r²SCAN+rVV10 gives Si2H6 on 2×1-reconstructed Si0.5Ge0.5(100) with both atoms of each dimer capped by one Cl (molecular adsorption, coverage 0.82 nm⁻²) (remark: one random arrangement of the alloy; at best metastable, as a reacted form is lower in r2SCAN+rVV10) a shortest nonbonded Si···Cl distance between adsorbate Si and surface Cl of 3.67 Å, a largest change in Si–Si bond distance upon adsorption of 0.005 Å and a largest Si-H bond length change upon adsorption of 0.002 Å.
r²SCAN+rVV10 gives SiH3Cl adsorbed on Si(100)-(2×1), with one Cl on each dimer atom (coverage 0.85 per nm², intact) a shortest nonbonded Si···Cl distance between adsorbate Si and surface Cl of 3.65 Å, a largest Si-Cl bond length change upon adsorption of 0.006 Å and a largest Si-H bond length change upon adsorption of 0.001 Å.
r²SCAN+rVV10 predicts that SiH2I2 adsorption on Ge(100)-2×1 with a single Cl on each atom of every dimer (molecular adsorption, coverage 0.78 nm⁻²) (remark: at best metastable, as a reacted form is lower in r2SCAN+rVV10) has a shortest nonbonded Si···Cl distance between adsorbate Si and surface Cl of 3.56 Å, a largest I-Si bond length change upon adsorption of 0.005 Å and a largest Si-H bond length change upon adsorption of -0.002 Å.